Calculations on the barium zinc plutonium oxide BaZnPuO5 (#15) with HSE06 hybrid DFT yield a theoretical band gap of 2.47 eV.

Calculations on the Fe-Pt-Cu compound FePtCu2 (#119) with HSE06 hybrid DFT yield a theoretical band gap of 0.00 eV.

With HSE06 hybrid DFT, we obtain for CoAsP (#31) a theoretical band gap of 0.00 eV.

With r²SCAN+rVV10, we obtain for the potassium sodium indium bromide K2NaInBr6 (#14) a theoretical band gap of 3.19 eV.

Calculations on the yttrium gold telluride YAuTe2 (#38) with HSE06 hybrid DFT yield a theoretical band gap of 0.00 eV.

With HSE06 hybrid DFT, we obtain for (N2H6)(HPO3F)2 (#15) a theoretical band gap of 7.72 eV.

Calculations on the copper manganese oxide Cu2Mn3O8 (#12) with HSE06 hybrid DFT yield a theoretical band gap of 2.87 eV.

With r²SCAN+rVV10, we obtain for Cs3Rb2CuSb2 (R-3m) a theoretical band gap of 1.20 eV.

Calculations on the palladium platinum telluride PdPtTe3 (#166) with HSE06 hybrid DFT yield a theoretical band gap of 0.00 eV.

With HSE06 hybrid DFT, we obtain for Tl2OsO2F4 (#12) a theoretical band gap of 2.72 eV.

With HSE06 hybrid DFT, we obtain for BaCuSnSe3 (P21/m) a theoretical band gap of 0.00 eV.

With HSE06 hybrid DFT, we obtain for the cesium beryllium scandium fluoride CsBe2ScF8 (#148) a theoretical band gap of 8.55 eV.